Computed values

Task: estimate the DFT (r2SCAN) result for Hf5TiC6 (space group C2/m).
Answer: hafnium 5d density of states at the Fermi energy per eV per hafnium atom 0.077, titanium 3d density of states at the Fermi energy per eV per titanium atom 0.13 and carbon 2p density of states at the Fermi energy per eV per carbon atom 0.15